DFT results

With HSE06-D3(BJ)//r2SCAN+rVV10, we obtain for the reaction Hf* + Cl* + CH4(g) → Hf(CH3)* + HCl(g) at a top Hf atom (originally bonded to 4 O and 3 Cl) on HfO₂(1̄11) (monoclinic, chlorinated surface, 9.2 Cl/nm²) (1.31 nm² cell) (remark: not checked against measurements; includes the strain of a crowded layer; may include a rearrangement of the surface) an energy of reaction for ligand uptake of 2.01 eV.
With RPBE//r2SCAN+rVV10, we obtain for the reaction Zr(acac)2* + F* + Hacac(g) → Zr(acac)3* + HF(g) at a top Zr atom (originally bonded to already come out onto the surface, 6.4 Å from its site, and has 6 F) on ZrO₂(1̄11) (monoclinic, fluorinated surface, 18.0 F/nm²) (in a rebuilt form of the surface, 1.33 nm² cell) (remark: not checked against measurements; crowded by its periodic images; includes a rearrangement of the surface; the surface has many rebuilt forms, and lower ones may exist; the surface is metastable, as it has a lower form) an energy of reaction for ligand uptake of 1.83 eV.
With rev-vdW-DF2//r2SCAN+rVV10, we obtain for the reaction AlCl3* + TMEDA(g) → AlCl3(TMEDA)* (TMEDA = tetramethylethylenediamine) at a top Al atom (originally bonded to 3 O) on clean amorphous Al₂O₃ surface (1.11 nm² cell) (remark: not checked against measurements; a state may be metastable; one patch of a glass that a learned potential made) an energy of reaction for ligand uptake of -1.00 eV.
With ωB97M-V//r2SCAN+rVV10, we obtain for the reaction Al(NH3)* + NH3(g) → Al(NH3)2* at the added Al atom (originally bonded to 5 F) on α-AlF₃ (011̄2) surface with one additional AlF₃ unit on it (1.92 nm² cell) (remark: not checked against measurements; a state may be metastable) an energy of reaction for ligand uptake of -1.81 eV.
With HSE06-D3(BJ)//r2SCAN+rVV10, we obtain for the reaction Si* + F* + Hhfac(g) → Si(hfac)* + HF(g) at a top Si atom (originally bonded to 3 O and 1 F) on α-cristobalite SiO2(101) with 4.9 F per nm² (1.63 nm² cell) (remark: not checked against measurements) an energy of reaction for ligand uptake of 0.62 eV.
Calculations on the reaction Ti* + F* + SiCl4(g) → TiCl* + SiFCl3(g) at a top Ti atom (originally bonded to 4 O and 2 F) on fluorinated anatase TiO₂(101) at 10.3 F/nm² (1.16 nm² cell) with r2SCAN+rVV10 (remark: not checked against measurements) yield an energy of reaction for ligand uptake of -0.33 eV.
With ωB97M-V//r2SCAN+rVV10, we obtain for the reaction HfCl* + F* + HCl(g) → HfCl2* + HF(g) at a top Hf atom (originally bonded to 6 F) on glassy HfF₄ (1.39 nm² cell) (remark: not checked against measurements; one site of one small amorphous model) an energy of reaction for ligand uptake of 0.23 eV.
Calculations on the reaction Zr(PMe3)* + PMe3(g) → Zr(PMe3)2* at the added Zr atom (originally bonded to 6 F) on β-ZrF4(100) with one added ZrF4 unit (1.54 nm² cell) with rev-vdW-DF2//r2SCAN+rVV10 (remark: not checked against measurements; a state may be metastable) yield an energy of reaction for ligand uptake of -1.08 eV.